Computed values

We ran RPBE on r²SCAN geometries on Mn substituting for Sc at the (111) antiphase boundary in Al3Sc [Pm-3m] (one half-crystal displaced by 1/2[1-10] relative to the other) (remark: not checked against measurements; the reference site may not be converged) and found that its segregation energy at the site closest to the fault plane (negative = bound) is -0.450 eV.
We ran r²SCAN on HSE06 geometries on Al-site P in AlN (charge -3, spin 1/2, about C1 symmetry, nucleus: Al with 4 N at 1.82 to 1.89 Å, 3.13 Å from the atom with the most spin) (remark: this charge is never the stable one; the isotropic part lacks core polarization) and found that its isotropic component of the aluminum-27 hyperfine interaction is 44.2 MHz and its axial part b of the aluminum-27 hyperfine interaction (A∥ = A_iso + 2b) is 2.62 MHz.
When interstitial Ta in monoclinic HfO2 [P21/c] (net spin 0 μB at charge +1 and 1 μB at charge 0) is calculated with DD-r²SCAN (remark: a lower electronic state was found; the carrier changes its orbital on the way; from an extrapolated curve; such barriers missed their lab check, and real ones can be far lower), the classical e⁻ capture barrier (CCD curve crossing, q_initial = +1) is 0.00 eV.
When solid Mo2(C8H18N2)3 (C8H18N2 has SMILES CC(C)[N-]CC[N-]C(C)C) (molecular crystal, space group C2/c, Z = 2 in the primitive cell) is calculated with rev-vdW-DF2 (remark: this method missed its lab check on differences between like compounds; this functional's sublimation energies depend on the pseudopotentials), the E_sub (no ZPE or thermal corrections) is 148.2 kJ mol⁻¹, the enthalpy of sublimation at 298 K, estimated as the static sublimation energy minus 2RT is 143.3 kJ mol⁻¹, the E_coh (relative to isolated molecules at the in-crystal geometry) is 152.3 kJ mol⁻¹ and the ΔE_relax (isolated molecule, crystal geometry → optimized geometry) is -4.1 kJ mol⁻¹.
When Ni-site Fe in orthorhombic NiSi [Pnma] is calculated with PBEsol (remark: not checked against measurements), the lowest principal value of the force dipole tensor (positive when it dilates the crystal) is -2.2 eV, the intermediate eigenvalue of the elastic dipole tensor (positive for lattice expansion) is -1.8 eV and the highest principal component of the elastic dipole tensor, P_max (positive for expansion of the host) is 1.4 eV.
When the aqueous complexation of [Ga(H2O)6]³⁺ with the dianion C4H4O5²⁻ yielding [Ga(C4H4O5)(H2O)3]⁺ plus 3 H2O (ligand, in any protonation state: L-malate) is calculated with r²SCAN-D4/SMD//B3LYP-D4 with 12 explicit outer waters (remark: the same calculation in ωB97M-V/SMD missed its lab check; the method's mean absolute error on like measurements is 1.9 log units), the log₁₀ K_bind (25 °C) is 8.7.
When the gas-phase dissociative electron attachment e⁻ + HMe-amd → CH3NCCH3 + NHMe⁻ (parent molecule: N,N'-dimethylacetamidine) is calculated with PBE0-D3(BJ)//ωB97X-D3(BJ) (remark: not checked against measurements), the E_th (thermochemical, 0 K) is 3.55 eV.
When Ru(C2H5)* → Ru(C2H4)* + H* on Ru(0001) is calculated with RPBE//rev-vdW-DF2 (remark: the barrier may be too low, as DFT didn't follow the whole path), the activation energy (E_a) relative to the adsorbed reactant state is 0.19 eV.
We ran PBEsol + Boltzmann transport with a constant mean free path on Li2AuSb [F-43m] (crystal structure from r2SCAN) (remark: the same calculation in r2SCAN missed its lab check; the lattice has imaginary phonons at 295 K in one or more functionals) and found that its 295 K Hall concentration (unsigned, from the mean Hall coefficient) is 0.371 ×10²² cm⁻³ and its Hall mobility per nanometre of carrier mean free path (T = 295 K) is 2.91 cm²/Vs.
When the gas-phase dissociation ZrCl2(OMe)2⁺ → ZrCl(OMe)2 + Cl⁺ is calculated with ωB97M-V//ωB97X-D3(BJ) (remark: not checked against measurements), the dissociation energy at 0 K is 8.09 eV.
When one impact of a neutral 25 eV Cl atom on clean Mo(110) surface (incident along the normal, on a line that passes 0.87 Å from Mo at the top and 0.84 Å from Mo 2.1 Å below the top, slab at 0 K, at the moment of the greatest force on the projectile) is calculated with r2SCAN (remark: not checked against measurements; one trajectory, not a mean), the potential energy relative to the slab at rest and the projectile at infinity is 11.38 eV.
We ran rev-vdW-DF2 on one Ni atom replacing one Si atom 3.1 Å under the Si-terminated (011) face of PtSi (Ni relaxes to an off-site position, axes chosen so that b < a < c) (remark: this method missed its lab check on pure metals) and found that its Ni-for-Si replacement energy (reference states: ferromagnetic solid for Ni, elemental solid for Si) is 1.15 eV and its E_segr from a like site at 5.1 Å depth to this site (negative if exothermic) is 0.18 eV.
When an O atom (bonded to 2 In, 1 Ga and 1 Zn; 2.60 Å from the defect) at an O vacancy holding one H (charge -1; as H on metal; the missing O was bonded to 2 In and 2 Zn; nearest metals Zn at 2.0 Å, In at 2.1 Å, In at 2.3 Å, Zn at 2.4 Å and Ga at 2.7 Å) in amorphous InGaZnO_x (In/Ga/Zn molar ratio 2/1/2) is calculated with r2SCAN (remark: such values missed their lab check; a learned potential made the glass; it may ionize in a larger cell; metals trap two of the electrons, and in HSE06 such forms are almost never as stable as charge +1), the ¹⁷O quadrupolar coupling constant C_Q is -1.97 MHz and the η_Q is 0.77.
We ran r2SCAN on Rh self-diffusion along the coincidence interface of Rh(111) with bcc Ta(110) (6:5 coincidence cell, rotation angle 19.5°, Ta strained by -0.4% and -2.4%) (remark: this method missed its lab check; an idealized interface; metastable, as the host can rebuild around the defect; the defect probably lies lower away from the interface) and found that its activation energy in the easiest direction minus the bulk value is -0.61 eV.
When a hydroxyl's O at interstitial H (charge -1; with two electrons trapped on metals) in amorphous InGaZnO_x (In/Ga/Zn molar ratio 3/1/2) is calculated with LAK ΔSCF on r²SCAN geometries (remark: a learned potential made the glass; most sites may ionize in a larger cell; some sites aren't minima in HSE06; some sites include a lasting rearrangement of the glass; most sites are probably less stable than at charge +1), the 1σ width of the O 1s core-level shift (CLS) distribution for 20 sites is 0.51 eV.
When an In atom (bonded to 5 O at 2.10 to 2.33 Å) in amorphous In-Zn-O with In:Zn = 5:1 (pristine structure from quench run 1) is calculated with HSE06 on r²SCAN geometries (remark: such values missed their lab check, which had only other elements; a learned potential made the glass), the quadrupole coupling constant C_Q of ¹¹⁵In is -296 MHz.